rhombohedral vanadium molybdenum oxide V3MoO6 [R3], element: Mo
functional: PBEsol+U+V
mean Hubbard parameter U from linear-response calculations: 4.59 eV
metal–ligand Hubbard ⟨V⟩ (LR): 0.99 eV
d character of the VBM (PBEsol+U+V): 61 %

monoclinic BiAlB2O6 [C2]
functional: DD-r2SCANH with spin-orbit coupling
computed energy band gap: 6.92 eV

cubic titanium molybdenum nitride Ti3MoN4 [Pm-3m]
functional: r²SCAN
compression modulus: 312 GPa

MnNiSn [F-43m]
functional: r²SCAN
atomic volume: 17.1 Å³ per atom

Ca2GaGeN [P21/m]
functional: r²SCAN
compression modulus: 61 GPa

monoclinic Na2GeSe3 [P2_1/c], (010) slab
functional: r²SCAN
γ_surf: 0.22 J/m^2

YIrO4 [P21/c]
functional: r²SCAN
net magnetic moment μ: 0.00 μ_B/atom

tetragonal chromium tantalum oxide CrTaO4 [I4_1md]
functional: r²SCAN
r2SCAN BTE mean free path Λ_50 at 50% thermal conductivity accumulation at 300 K: 79.8 nm
four-phonon contribution to the total scattering rate of heat-carrying phonons at 300 K (BTE, r2SCAN): 4.0 %